Computed values

- NaCrP₂Se₆ (C2): r2SCAN+rVV10 modulus of the chromium nuclear quadrupole coupling e²Qq/h 1.11 MHz, max. NQR freq. (Cr) 0.580 MHz, electric field gradient Vzz at P 0.168 ×10²¹ V/m², EFG asymmetry parameter η at the P site 0.65
- Ca₄Au₃Ge (I4/mmm): DFT-r2SCAN modulus of the germanium nuclear quadrupole coupling e²Qq/h 12.3 MHz, max. NQR freq. (Ge) 2.05 MHz
- Sr₂CuAu₄Ge₃ (P-4m2): DFT-r2SCAN modulus of the copper nuclear quadrupole coupling e²Qq/h 16.6 MHz, max. NQR freq. (Cu) 8.30 MHz
- NbPd₁₄In (P4/mmm): DFT-r2SCAN modulus of the indium nuclear quadrupole coupling e²Qq/h 16.8 MHz, max. NQR freq. (In) 2.80 MHz